SrGa<sub>2</sub>As<sub>2</sub> (space group P6<sub>3</sub>/mmc) by optB88-vdW → lowest optical phonon at the zone centre (negative if imaginary) 46.78 cm⁻¹
Pb<sub>2</sub>Sn<sub>2</sub>MgTe<sub>5</sub> (space group R3m) by PET-OMat-S (machine-learned potential) → lowest optical phonon at the zone centre (negative if imaginary) 27.14 cm⁻¹
NaPb4Ta3O12 (space group Im-3m) by MACE-MPA-0 (machine-learned potential) → lowest optical phonon at the zone centre (negative if imaginary) -206.9 cm⁻¹
Sn3PtS8 (space group P-3m1) by PET-MAD-S 1.6+D3(BJ) (machine-learned potential) → lowest optical phonon at the zone centre (negative if imaginary) 20.41 cm⁻¹
Sc<sub>4</sub>Ta<sub>2</sub>O<sub>11</sub> (space group P-1) by SevenNet-l3i5 (machine-learned potential) → lowest optical phonon at the zone centre (negative if imaginary) 70.31 cm⁻¹
ZrNbO<sub>4</sub> (space group R-3m) by DFT-LDA → lowest optical phonon at the zone centre (negative if imaginary) 123.2 cm⁻¹
Hf<sub>2</sub>Nb<sub>5</sub> (space group I4/mmm) by SevenNet-0 (machine-learned potential) → lowest optical phonon at the zone centre (negative if imaginary) 31.94 cm⁻¹
CO<sub>2</sub> (space group P4<sub>2</sub>/mnm), at 1 GPa by DFT-LDA → lowest optical phonon at the zone centre (negative if imaginary) 136.9 cm⁻¹